- non-crystalline In–Ga–Zn oxide with [In]:[Ga]:[Zn] = 4:2:3, In atom (bonded to 5 O; 3.36 Å from the defect) at interstitial H (charge +1; as a hydroxyl; nearest metals Zn at 2.3 Å, Zn at 2.6 Å, Zn at 2.7 Å, In at 2.8 Å and In at 2.8 Å): r2SCAN (remark: not checked against measurements; a learned potential made the glass; without the cell's charged background, about 0.2 eV higher per unit of positive charge; with the core hole its sign may differ) In 1s binding energy shift in the initial-state approximation, relative to the In mean in the pristine film 0.38 eV, initial-state indium 1s core-electron binding energy minus that of the same atom without the defect 0.10 eV
- a shorted capacitor of wurtzite ZnO (0001) between Pd(111) electrodes, 8 cation planes thick, fcc Pd strained to fit the film, abrupt single-domain model: r2SCAN+rVV10 (remark: not checked against measurements; a band edge is near the Fermi level in r2SCAN+rVV10, so carriers may spill into the film) bulk-normalized out-of-plane polarization at the film's midplane 100 %
- NF3 on bare C-type (bixbyite) Y2O3(111), coverage 0.52 per nm², intact: r2SCAN+rVV10 (remark: not checked against measurements; at best metastable, as a reacted form is lower in r2SCAN+rVV10) E_ad (negative values indicate attraction to the surface) -0.51 eV
- bare (111) face of platinum, butylphosphonic acid adsorbed, 1.07 nm² cell: transition-state theory on r2SCAN+rVV10 (remark: its electronic state is in doubt) Arrhenius desorption activation energy of the intact molecule at 250 °C 1.62 eV, log10 of the frequency factor for molecular desorption in s⁻¹ at 250 °C 19.1, log10(k_des/s⁻¹) for molecular desorption at 150 °C -0.1, log10(k_des/s⁻¹) for molecular desorption at 250 °C 3.6, log10(k_des/s⁻¹) for molecular desorption at 350 °C 6.1, log10(k_des/s⁻¹) for molecular desorption at 450 °C 7.8
- polar orthorhombic (Pca21) ZrO2 with Ba on 6.25% of the cation sites and compensating vacancies on 3.12% of the O sites, (111) film at 0% biaxial strain, one quasi-random Zr30Ba2O62 cell: r2SCAN (remark: not checked against measurements) one third of the trace of the static dielectric tensor at fixed strain 27.1, static dielectric constant perpendicular to the film plane at constant strain 28.2, average high-frequency dielectric constant ε_∞ 4.95, static relative permittivity ε_r along the long axis a at constant strain 23.8, low-frequency dielectric constant along [010], clamped cell 26.9, ε_c at fixed strain (static, polar axis) 30.5
- ferroelectric orthorhombic (Pca2_1) Hf0.5Zr0.5O2 (001) film sandwiched between short-circuited SrO-terminated SrVO3(001) electrodes, 8 cation planes thick, ordered alloy, cubic perovskite SrVO3 strained to fit the film, abrupt single-domain model, polarization counted from cubic fluorite, planes counted from the interface that the polarization points away from: r2SCAN+rVV10 (remark: not checked against measurements; the electrode is strained by up to 6.8%) avg. cation Bader charge, cation plane no. 1 2.61 e, avg. cation Bader charge, cation plane no. 2 2.67 e, avg. cation Bader charge, cation plane no. 3 2.67 e, avg. cation Bader charge, cation plane no. 4 2.67 e, avg. cation Bader charge, cation plane no. 5 2.67 e, avg. cation Bader charge, cation plane no. 6 2.67 e
- tetragonal P42/nmc HfO2 co-doped with Y on 6.25% of cation sites and F on 3.12% of anion sites, stress-free, one quasi-random Hf30Y2O62F2 cell: r2SCAN+rVV10 (remark: the tetragonal cell is distorted, and is tetragonal only on average) cell volume per cation 33.55 Å³
- Ar + Ru system (two neutral atoms in free space), lowest electronic state found, relative to the separate atoms: scalar-relativistic ωB97M-V (remark: not checked against measurements) V(r = 0.6 Å) 822.6 eV, V(r = 0.7 Å) 499.7 eV, V(r = 0.8 Å) 302.7 eV, V(r = 0.9 Å) 183.1 eV, V(r = 1 Å) 114.4 eV, V(r = 1.1 Å) 73.88 eV
- bulk Co in P63/mmc, etch reaction Co(s) + Htfac(g) → Co(tfac)(g) + 0.5 H2(g) (tfac = trifluoroacetylacetonate): RPBE//r2SCAN+rVV10 (remark: only r2SCAN+rVV10 has a lab check's verdict) total reaction energy per atom removed 2.58 eV
- Cl_Si in TaSi2(10-12) (Si termination, depth 0.4 Å), Cl relaxes off the site: BEEF-vdW on rescaled rev-vdW-DF2 geometries (remark: the same calculation in rev-vdW-DF2 missed its lab check on pure metals) Cl-for-Si substitutional energy with μ(Cl) = E(HCl, gas) − ½E(H2, gas) and μ(Si) = E(solid Si) per atom -0.92 eV, impurity segregation energy, E(this site) − E(same site type 4.2 Å deep) -4.56 eV
- Cl on O's site in amorphous In-Zn oxide (In:Zn = 5:1), at an O site originally bonded to In at 2.10 Å, In at 2.11 Å, In at 2.15 Å, Fermi level at the conduction band minimum, against ½Cl2 and ½O2: HSE06 (remark: a learned potential made the glass; not checked against measurements; one site in one model; may include the glass's own relaxation) formation energy in charge state +1 0.93 eV
- reactant complex of the gas-phase reaction Si(CH3)3(N(CH3)2) + cyclo[OSiH2OSiH2OSiH2] → Si(CH3)3(OSiH2OSiH2OSiH2N(CH3)2), singlet; second reactant: a molecular model of a siloxane ring of three Si; surface modeled: silica: r2SCAN-D4//ωB97X-D3(BJ) (remark: not checked against measurements) 298 K enthalpy referenced to the isolated reactants -20.9 kJ/mol
- the aqueous cleavage of the Ga-N bond of Ga(OH)2(H2O)-NHGa(OH)2(H2O) (a cluster model of GaN) by HF, 3 further explicit waters, etchant at 1 mol/L, a path on which the metal first binds the new group: LC-ωPBE-D3(BJ)/SMD//B3LYP-D4 (remark: this method missed its lab check; the metal has fewer neighbors than in many solids, so may react far more easily than its film; the metal may hold too few waters; ωB97M-V's barriers on metals are below measured ones; forms with a further bridge, which can be much lower, were left out) effective activation Gibbs energy at 25 °C (maximum rise above the lowest preceding minimum, reactants included) 52.2 kJ/mol, base-10 logarithm of the per-bond Eyring rate in s⁻¹ at 25 °C and an etchant concentration of 1 mol L⁻¹ 3.7
- SiCl3CH3_ads → CH3_ads + SiCl3_ads step on the Ru/Si-terminated surface of CsCl-type RuSi(110): RPBE//rev-vdW-DF2 (remark: DFT didn't follow the whole path; an earlier saddle may be higher; further bonds break past the saddle) energy of the activated complex relative to the reactant in the gas phase 1.77 eV
- vapor-phase conversion of Ru(CO)4 into RuH(CH3O)(CO)4 via CH3OH oxidative addition: CCSD(T)//ωB97X-D3(BJ) (remark: the same calculation in ωB97M-V missed its lab check on activation energies; its basis overbinds saddles with such heavy atoms, so the barrier is probably too low) singlet TS enthalpy relative to isolated reactants (T = 298 K) 64.0 kJ/mol
- SiH2Cl2 on the Si-terminated (111) surface of C54-phase TiSi2: detailed balance with unit sticking on r2SCAN+rVV10//rev-vdW-DF2 (remark: the same calculation in rev-vdW-DF2 missed its lab check on binding energies; some starts fell apart, so it may be short-lived) log10 k_des (s⁻¹) at 200 °C 11.5, log10 k_des (s⁻¹) at 300 °C 12.2, log10 k_des (s⁻¹) at 400 °C 12.8
- Rh_2/(2×1)-O/Mo(110) (θ_O = 0.5 ML, O at 3-fold hollow sites), lowest form found, including any reaction with the surface: r2SCAN+rVV10 (remark: this method missed its lab check; may include a change of the surface itself; it reacts with the surface, and a lower structure may well be missing) cluster binding energy per atom vs. separated adatoms on the surface (positive = bound) 0.08 eV, E_form per atom (vs. bulk metal) 0.94 eV, cluster binding energy per atom with respect to atoms in vacuum (> 0 if bound) 4.85 eV
- Cl in place of Si at the MoSi2(110) (tetragonal) / TaN(0001) (WC-type, Ta-terminated) coincidence interface, substituting on the most compressed Si site, one solute atom per 0.71 nm², matched at 4:9 surface cells, rotated by 0.1°, TaN strained by 2.8% and 2.5%: r2SCAN (remark: not checked against measurements; an idealized interface, with no sites tried inside the TaN) E_seg relative to a substitutional site in bulk MoSi2 (negative if bound) -0.04 eV
- gas-phase dissociative ionization e⁻ + AlMe2(nBu) → AlMe2⁺ + nBu + 2 e⁻: ωB97M-V//ωB97X-D3(BJ) (remark: not checked against measurements) minimum energy thermochemically required for the reaction at 0 K 9.46 eV
- adsorbed Ir(CH3C(O)CC(CH3)O)(C2H4)2 on the (211) surface of iridium: rev-vdW-DF2 Bader net charge Q_ads -0.52 e, work function change upon adsorption at one adsorbate per 1.82 nm² -0.99 eV, highest harmonic vibrational frequency of the adsorbate 3059 1/cm
- gaseous cyclohexene, C atom (bonded to 2 H and 2 C; C-C 1.53 Å; one of 2 alike), isolated molecule: HSE06 ΔSCF on r2SCAN+rVV10 geometries C 1s binding energy (referenced to the vacuum level, calibrated to one measured line) 290.45 eV, C 1s CLS relative to C coordinated to 4 H in an isolated CH4 molecule -0.39 eV
- Al occupying one Zr lattice site in an orthorhombic-phase Hf0.5Zr0.5O2 stack with TiN(111) top and bottom electrodes and excess O at an areal density of 5.6 nm⁻², 3.1 Å from the electrode's outer plane at interface 2, in the orthorhombic Hf0.5Zr0.5O2, at a site bonded to 6 O, 6.3×10¹³ per cm²: LAK (remark: one site in one model) Bader charge transfer from defect to electrode, in electrons gained by the electrode -0.39, Bader charge of the Al atom 2.58 e
- CH2CCH2 dissociation into CH2C and CH2 on the Si-terminated (011) surface of IrSi (lattice axes b < a < c): optB88-vdW//rev-vdW-DF2 (remark: not checked against measurements) reaction energy at infinite separation of the adsorbed species 0.36 eV
- aqueous cleavage of the Si-Si bond of Si(OH)-Si at a corner of a ten-atom cage cut from silicon and capped with H, as on a (111) face (a cluster model of silicon) by water, 3 further explicit waters, in pure water, associative path: ωB97M-V/SMD//B3LYP-D4 (remark: this method missed its lab check; the vibrations don't confirm a saddle) Gibbs free energy of the first transition state (Si-O bond formation and H transfer) relative to the separated reactants at 25 °C 97.0 kJ/mol
- second intermediate in the aqueous cleavage of the Ge-O bond of Ge(OH)2F-OSiH3 (a cluster model of SiGe's oxide) by HF2⁻, 3 further explicit waters, etchant at 1 mol/L, associative path; at this point: adduct: ωB97M-V/SMD//B3LYP-D4 Wiberg bond order between the central Ge and the leaving O 0.50, intrinsic atomic orbital (IAO) charge on the Ge center 1.78 e, IAO charge on the leaving O -0.96 e
- wurtzite AlN with Sr on 12.5% of the cation sites and Si on 12.5% of the cation sites, stress-free, one quasi-random Al36Sr6Si6N48 cell, single domain: LDA (remark: not checked against measurements) piezoelectric modulus e33 1.23 C m⁻², piezoelectric modulus e31 -0.47 C m⁻², piezoelectric modulus e15 -0.42 C m⁻², e31,f piezoelectric coefficient of a substrate-clamped film -0.88 C m⁻²
- Zn and Ti co-doped wurtzite GaN (12.5% and 12.5% of cation sites, respectively), stress-free, one quasi-random Ga36Zn6Ti6N48 cell: r2SCAN+rVV10 average QTAIM atomic charge of Ga 1.66 e, average QTAIM atomic charge of Ti 2.04 e, average QTAIM atomic charge of Zn 1.12 e, average QTAIM atomic charge of N -1.64 e
- gaseous tris(methylcyclopentadienyl)scandium (Sc(MeCp)3), Sc atom (bonded to 15 C), isolated molecule: r2SCAN on r2SCAN+rVV10 geometries ground-state Bader charge of Sc 1.77 e, atoms-in-molecules (AIM) charge on Sc with the core vacancy present and its charge counted 1.60 e
- the gas-phase ion-pair formation e⁻ + SnCl3(OH) → SnCl3⁺ + OH⁻ + e⁻: B2GP-PLYP-D3(BJ)//ωB97X-D3(BJ) (remark: not checked against measurements) minimum energy thermochemically required for the reaction at 0 K 10.51 eV
- aqueous-phase ligand exchange [Co(H2O)6]²⁺ + C2F3O2⁻ → [Co(C2F3O2)(H2O)5]⁺ + H2O, ligand, in any protonation state: trifluoroacetate: ωB97M-V/SMD//B3LYP-D4 with no outer waters (remark: this method missed its lab check; the method's mean absolute error on like measurements is 8.1 log units) log₁₀ K_bind (25 °C) 2.5, standard Gibbs free energy change for the reaction at 25 °C -14.0 kJ/mol
- single gas-phase pair of neutral Au atoms, lowest electronic state found, classical scattering by the repulsive part of the potential, by centre-of-mass energy: scalar-relativistic CCSD(T) (remark: not checked against measurements) σ_m at 100 eV 5.98 Å², σ_m at 300 eV 3.98 Å²
- gaseous Al2Cl6, name: aluminium trichloride dimer: ωB97M-V without VV10//ωB97X-D3(BJ) dipole moment 0.01 D